DFT results

Formula & Space group & Method & Volume-normalised absorption cross-section of a small spherical particle in water over 400–700 nm [μm²/μm³] & Volume-normalised absorption cross-section of a small spherical particle in water over 700–1350 nm [μm²/μm³] \\
\hline
Rh2Ir & P-3m1 & DFT-r2SCAN & 6.5 & 1.6 \\